DFT results

Mg4SO3 (Pm-3m); GGA-PBE (remark: doubtful: it includes the strain energy of another functional's geometry); E<sub>mix</sub> (ref. MgO and MgS, both Fm-3m): 320.1 meV/atom